HfSi (001) (Pnma) on top of CaCd2As2 (0001) (P-3m1) by r2SCAN+rVV10 (remark: this method failed a lab check: work of separation) -> interfacial work of separation 1.48 J/m2
Y2O3 (110) (Ia-3) on top of Mo (110) (Im-3m) by r2SCAN+rVV10 (remark: this method missed its lab check) -> ion-clamped dielectric constant of the film perpendicular to its plane 3.78
amorphous Ti0.8Zr0.2O2 on SiGe3 by r2SCAN with hybrid band edges (remark: a learned potential made the glass; this method failed its lab check) -> conduction-band offset ΔEc (insulator relative to the semiconductor) 0.874 eV, valence-band offset ΔEv (hole barrier) 3.089 eV
KNbO3/Na0.5Ag0.5TaO3 on KNbO3(001) by a dielectric-dependent hybrid + spin-orbit coupling (remark: this method failed a lab check: barrier for electrons) -> ΔEc (second layer relative to the first layer) 0.882 eV
BaZnOS (010) (Cmcm) on top of CsAu (100) (Pm-3m) by r2SCAN+rVV10 with HSE06 band edges -> ΔEv (film relative to the substrate) -0.99 eV, ΔEc (film relative to the substrate) 1.32 eV
Ge_Si at the A-type NiSi2/Si(111) interface, at a coverage of 1.95 × 10¹⁴ atoms cm⁻² by HSE06 (remark: an idealized interface; the same calculation in r2SCAN failed its lab check) -> energy change on moving the impurity from the main interface site to a substitutional site in the silicon interior 0.01 eV, ΔE (substituting for Si in Si atomic layer 3, relative to the main interface site) 0.01 eV, E_rel (substitutional, Si atomic layer 2, main interface site = 0) 0.00 eV, ΔE (substituting for Si in bulk NiSi2, relative to the main interface site) 0.39 eV
crystalline Ti3HfC4 on amorphous ZrO2 by r2SCAN (remark: a learned potential made the glass) -> metal work function after separation from the dielectric 4.205 eV, unrelaxed work of adhesion 1.912 J/m2
Cmcm SrSn(001) on P212121 Rb2S5(001) by r2SCAN+rVV10 -> closest atomic contact across the interface 2.48 Å, interface dipole barrier 0.06 eV
Cu (001) coating on Mg2SiO4 (100) by r2SCAN+rVV10 -> interface spacing 2.10 Å
largely disordered IrPb on amorphous Al2O3 with 7 O/nm² between them by r2SCAN (remark: a learned potential made the glass) -> metal work function after separation from the dielectric 4.384 eV
Ge/Al0.75Ga0.25As on GaAs0.5P0.5(110) by HSE06 + spin-orbit coupling (remark: this method failed a lab check: barrier for electrons) -> ΔEc (second layer relative to the first layer) 0.000 eV
MgS0.5Se0.4375Te0.0625/Zn0.875Mg0.125S0.1875Se0.8125 on GaAs(001) by HSE06 + spin-orbit coupling -> ΔEc (second layer relative to the first layer) -0.404 eV, ΔEv (first layer relative to the second layer) -0.381 eV, calculated energy gap of the first layer 3.316 eV, calculated energy gap of the second layer 2.531 eV
V3Sb (100) (Pm-3n) on top of KO (110) (Cmce) by r2SCAN+rVV10 -> closest atomic contact across the interface 1.73 Å, interface dipole barrier 3.27 eV
Pb (110) (Fm-3m) on top of Bi12GeO20 (110) (I23) by r2SCAN+rVV10 -> closest atomic contact across the interface 2.26 Å, interface dipole barrier 0.24 eV
Pm-3m CoAl(110) on F-43m AlP(110) by r2SCAN+rVV10 -> closest atomic contact across the interface 2.24 Å, interface dipole barrier 0.71 eV
CaSnF6 (01-12) (R-3) on top of CaZn2P2 (10-11) (P-3m1) by r2SCAN+rVV10 -> interfacial work of separation 0.39 J/m2, closest atomic contact across the interface 2.21 Å, interface dipole barrier 0.27 eV